formula & case & theory & remark & surface stress fxx (x along the 7.13 Å cell edge, tensile > 0) [N/m] & surface stress component perpendicular to the 7.13 Å axis (positive in tension) [N/m] & absolute off-diagonal component of the surface stress tensor, with one axis along the 7.13 Å cell edge [N/m] \\
\hline
a free-standing (101) film of 5 cation layers cut from tetragonal (P42/nmc) HfO2 & indexed on a 3.6 × 3.6 × 5.2 Å cell, with 1 H2O taken up on each face per 45 Å² cell & r2SCAN+rVV10 & not checked against measurements & 2.06 & 3.64 & 0.04 \\